DFT results

The (010) surface of Sr3In2As4 (C2/m) (8.7 Å film) was studied in PBEsol, where its ionization energy equals 3.8 eV. Within HSE06, the (100) face of ScMnRuSi2 (I-4m2) (thickness t = 7.7 Å) (remark: doubtful: it includes the strain energy of another functional's geometry) is found to have a surface energy of 2.1 J/m2. Within r2SCAN, the (010) face of Na2CuF4 (P2_1/c) (thickness t = 4.6 Å) is found to have a largest spin moment on one atom of 0.735 μB. Within HSE06, substitutional Bi on the Mn site (8-fold site) in La3Mn2Sb3O14 (R-3m) (sublattice concentration 1/4) (remark: doubtful: it includes the strain energy of another functional's geometry) is found to have a substitution energy of 3.9 eV. A (110)-oriented film of Zr3Ti2Zn (roughly 9 angstroms thick) was studied in vdW-DF3-opt1, where its work function equals 4.1 eV. Within PBEsol, a (001)-oriented film of Mg2Pd4Sn3 (approximately 9 Å in thickness, {0001}-oriented with respect to the parent hexagonal axes) is found to have a work function of 4.7 eV. A (100)-oriented film of BaAgCuSb2 (with a thickness of about 7 Å, orientation given in the ordered crystal's own axes) was studied in HSE06, where its work function equals 4.1 eV. A neutral Se vacancy in NbSnS2Se2 (P-3m1) (24-atom cell) was studied in HSE12s, where its density of states within about 0.4 eV of the Fermi level equals 0.143 states/eV per atom. Within DD-RSH-CAM, Tl2ZnSnS4 (C2) is found to have a calculated band gap of 3.0 eV. Within r2SCAN, the (100) face of LaRh2Si2 (I4/mmm) (thickness t = 8.2 Å) is found to have a surface energy of 1.6 J/m2. The (010) surface of Cs2SnZn2Te4 (C2/m) (4.5 Å film) was studied in N12-SX, where its calculated band gap equals 2.1 eV. Within HSE06, a (110)-oriented film of PdCuZnAl (roughly 11 Å in thickness, outermost Al sites occupied by Ga) is found to have a calculated band gap of 0.0 eV. The (110) face of RuFeIr4 (Pmmm) (thickness t = 6.5 Å) was studied in r2SCAN, where its density of states within about 0.2 eV of the Fermi level equals 1.024 states/eV per atom, its spin polarisation near the Fermi level equals 0.83 % and its largest spin moment on one atom equals 3.099 μB. A (0001)-oriented film of Mn2Ga2Sn (ca. 15 Å thick, in the ordered crystal's own setting, outermost Ga sites occupied by Pb) was studied in PBEsol, where its calculated band gap equals 0.0 eV. The (110) face of Ta4W5Mo (P4/mmm) (thickness t = 9.0 Å) was studied in PBEsol, where its work function equals 4.8 eV. Within r2SCAN+rVV10, neutral antisite Cs on the Sr sublattice in Cs2Sr2AsSb (P4mm) (24-atom simulation cell) is found to have a net spin moment of the cell of 1 μB and a largest spin moment on one atom of 0.225 μB. Within SevenNet-0 (machine-learned potential), the (11-20) face of TaSn2 (P6_222) (thickness t = 3.6 Å) is found to have a surface energy of 0.6 J/m2. double perovskite La2FeCoO6 (R-3) was studied in PBEsol, where its volume equals 11 Å³/atom. Within r2SCAN, Ti2Ni9Zn (P4/mmm) is found to have a density of states within about 0.4 eV of the Fermi level of 0.854 states/eV per atom and a largest spin moment on one atom of 0.006 μB. Within HISS, the (110) face of NbIr8 (I4/mmm) (thickness t = 5.8 Å) is found to have a work function of 5.0 eV. Ir substituting for Si (site 3 of 3) in Fe11Si5 (Pm-3m) (1 in 10) was studied in PBEsol, where its density of states within about 0.4 eV of the Fermi level equals 0.900 states/eV per atom, its spin polarisation near the Fermi level equals 29.96 %, its net spin moment of the cell equals 25.37 μB and its largest spin moment on one atom equals 2.521 μB. The (010) surface of Zr2NiSi2 (C2/m) (7.7 Å film) was studied in HSE06, where its density of states within about 0.2 eV of the Fermi level equals 0.454 states/eV per atom. Within B3PW91, 8H-SiC is found to have a calculated widest gap near the Fermi level of 3.162 eV and a calculated gap between filled and empty levels of 3.162 eV. Measurements on it find a band gap of 2.86 eV (8H, indirect, exciton gap). Within r2SCAN+SOC, substitutional Ta on the W site (site 5 of 5) in W5MoN6 (P3m1) (sublattice concentration 1/20) is found to have a density of states within about 0.4 eV of the Fermi level of 0.637 states/eV per atom.